DFT results

Calculations on BaNaP4Rh4 (No. 65) with r²SCAN yield a reflectivity for light of wavelength 450 nm of 40 %, a reflectivity for light of wavelength 550 nm of 37 %, a reflectivity for light of wavelength 633 nm of 37 % and a reflectivity for light of wavelength 650 nm of 37 %.
Calculations on ZnC2O4·4H2O (No. 152) with r2SCAN+rVV10 yield an EFG tensor eigenvalue Vzz for Zn of 1.44 ×10²¹ V/m², an EFG asymmetry parameter η at the Zn site of 0.49, an absolute value of eQV_zz/h at the zinc nucleus of 4.24 MHz and a maximum zinc nuclear quadrupole resonance (NQR) frequency of 1.22 MHz.
With r2SCAN+rVV10, we obtain for C8H14Cl4O5Sn2 (No. 2) an average Bader charge of Sn of 2.08 e, an average Bader charge of H of 0.06 e, an average Bader charge of C of 0.30 e, an average Bader charge of O of -1.29 e and an average Bader charge of Cl of -0.22 e.
With r²SCAN, we obtain for CuGaLaPt2 (No. 119) an EFG tensor eigenvalue Vzz for La of 10.1 ×10²¹ V/m², an EFG asymmetry parameter η at the La site of 0.00, an absolute value of eQV_zz/h at the lanthanum nucleus of 50.1 MHz, a maximum lanthanum nuclear quadrupole resonance (NQR) frequency of 10.7 MHz, an EFG tensor eigenvalue Vzz for Cu of 0.33 ×10²¹ V/m² and an EFG asymmetry parameter η at the Cu site of 0.00.
Calculations on Co2PdTi2 (No. 127) with r²SCAN yield an elastic shear modulus of 71.9 GPa, an elastic modulus (E) of 188 GPa, a Poisson's coefficient ν of 0.31, a mass per unit volume of 7.84 g/cm3, a bulk modulus of elasticity of 166 GPa and a universal anisotropy index (5G_V/GR + KV/KR − 6) of 0.10.
Calculations on AlPaTiO6 (P-31c) with r²SCAN yield a mean atomic volume of 11.3 Å³ per atom.
Calculations on Au10In2Sr (No. 69) with r²SCAN yield an ε″ (interband, 0.5 eV) of 84, an ε″ (interband, 0.75 eV) of 76, an ε″ (interband, 1 eV) of 53, an ε″ (interband, 1.25 eV) of 45, an ε″ (interband, 1.5 eV) of 29 and an ε″ (interband, 2 eV) of 14.
With r²SCAN, we obtain for AuCuPd4 (No. 123) an orbital-resolved DOS at EF for Pd 4d (eV⁻¹ per Pd atom) of 1.26, an orbital-resolved DOS at EF for Cu 3d (eV⁻¹ per Cu atom) of 0.65 and an orbital-resolved DOS at EF for Au 5d (eV⁻¹ per Au atom) of 0.22.